Simulation summary

[r2SCAN+rVV10] monoclinic C5H10F2N2 in C2/c: bulk elastic modulus = 12 GPa